Simulation summary

aluminum nitride, two-dimensional crystal, -1.6% biaxial strain in its plane
functional: rev-vdW-DF2
VBM depth below vacuum: 5.49 eV

NaSbSeTe, two-dimensional crystal, -2.4% uniaxial strain along a shortest lattice vector
functional: rev-vdW-DF2
VBM depth below vacuum: 4.76 eV

Hf2S3Se, sheet, +3% uniaxial strain in its plane, at right angles to a shortest lattice vector, other dimensions held
functional: HSE06@PBE
VBM depth below vacuum: 6.55 eV

BiAsS3, two-dimensional crystal, on the lattice of BiSbS3
functional: PBE+D3(BJ)
VBM depth below vacuum: 5.97 eV

WSeTe, sheet
functional: LDA
remark: doubtful
VBM depth below vacuum: 5.56 eV

BiSbSTe2, two-dimensional crystal, -0.5% biaxial strain in its plane
functional: PBE
VBM depth below vacuum: 5.16 eV

gallium selenide, two-dimensional crystal
functional: PBEsol
VBM depth below vacuum: 5.85 eV

lead telluride, two-dimensional crystal
functional: HSE06
VBM depth below vacuum: 5.26 eV

ordered SnS0.5Se0.5, two-dimensional crystal, +1.2% uniaxial strain along a shortest lattice vector
functional: SCAN
remark: doubtful
VBM depth below vacuum: 4.54 eV

InTe, sheet, on the lattice of InSe
functional: PBE+D3(BJ)+SOC
VBM depth below vacuum: 4.48 eV

gallium telluride, two-dimensional crystal
functional: r²SCAN
VBM depth below vacuum: 5.52 eV

hafnium platinum selenide (HfPtSe4), two-dimensional crystal
functional: PBEsol
VBM depth below vacuum: 5.55 eV

Bi3SbTe6, two-dimensional crystal, +2% uniaxial strain along a shortest lattice vector
functional: r²SCAN
VBM depth below vacuum: 5.52 eV

WSSe, two-dimensional crystal, +1.5% uniaxial strain along a shortest lattice vector
functional: PBE
remark: doubtful
VBM depth below vacuum: 5.08 eV

antimony telluride, two-dimensional crystal, -1% biaxial strain in its plane
functional: LDA
VBM depth below vacuum: 4.98 eV

AlBAs2, two-dimensional crystal
functional: LDA
VBM depth below vacuum: 5.20 eV

SnSO4, sheet, +0.5% biaxial strain in its plane
functional: HSE06@PBE
VBM depth below vacuum: 8.70 eV

titanium disulfide, two-dimensional crystal, on the lattice of TiSe2
functional: WC
VBM depth below vacuum: 6.00 eV

niobium rhenium sulfide (NbReS4), two-dimensional crystal
functional: HSE06@PBE
VBM depth below vacuum: 6.01 eV

TiSSe, sheet, on the lattice of SnSSe
functional: LDA
remark: doubtful
VBM depth below vacuum: 5.80 eV

NiCl2, sheet
functional: PW91+U
VBM depth below vacuum: 7.75 eV

PtSSe, sheet
functional: PBEsol
remark: doubtful
VBM depth below vacuum: 6.31 eV

ordered GaSe0.5S0.5, two-dimensional crystal
functional: r²SCAN
remark: doubtful
VBM depth below vacuum: 6.41 eV

PtSe2, sheet, +4% uniaxial strain in its plane, at right angles to a shortest lattice vector, other dimensions held
functional: PBEsol
VBM depth below vacuum: 5.62 eV

WMoSe3Te, two-dimensional crystal, +1.5% uniaxial strain in its plane, at right angles to a shortest lattice vector, other dimensions held
functional: PBEsol
remark: doubtful
VBM depth below vacuum: 5.35 eV

BiSbSe3, sheet, +2.4% biaxial strain in its plane
functional: PBEsol
VBM depth below vacuum: 5.65 eV

MgCaCl4, sheet
functional: TPSS
VBM depth below vacuum: 8.30 eV

tin disulfide, two-dimensional crystal
functional: HSE06@PBE
VBM depth below vacuum: 7.38 eV

ordered In0.5Ga0.5S, two-dimensional crystal, +0.5% biaxial strain in its plane
functional: RPBE
remark: doubtful
VBM depth below vacuum: 6.25 eV

ordered SnS0.5Se1.5, two-dimensional crystal
functional: HSE06@PBE
remark: doubtful
VBM depth below vacuum: 6.43 eV

ZnGa2O4, sheet
functional: PBEsol
VBM depth below vacuum: 5.57 eV

ordered Ge0.5Sn0.5Se2, two-dimensional crystal
functional: HSE06
VBM depth below vacuum: 6.34 eV